| Formula | System | Theory | Remark | Lower limit of log10 of the uptake rate on Ru(0001) over that on SiO2 (150 °C) | Lower limit of log10 of the uptake rate on Ru(0001) over that on SiO2 (250 °C) | Lower limit of log10 of the uptake rate on Ru(0001) over that on SiO2 (350 °C) | Upper limit of log10 of the uptake rate on Ru(0001) over that on SiO2 (150 °C) | Upper limit of log10 of the uptake rate on Ru(0001) over that on SiO2 (250 °C) | Upper limit of log10 of the uptake rate on Ru(0001) over that on SiO2 (350 °C) |
|---|---|---|---|---|---|---|---|---|---|
| clean Ru(0001) vs. amorphous SiO<sub>2</sub> with 4.1 OH/nm² | initial uptake of tris(tert-butoxy)(hydroxy)silane with no inhibitor, under 10 Pa of precursor | transition-state theory on r2SCAN+rVV10 (no better than guessing on published processes) | this method missed its lab check on sticking probabilities; first steps on ideal surfaces, not a film's selectivity; one patch of a glass that a learned potential made; the limits are for a further step that takes 1 s or no time; the slab has a lower form; this approach missed its lab check on selectivity | 0.0 | 4.7 | 5.1 | 4.1 | 6.1 | 6.9 |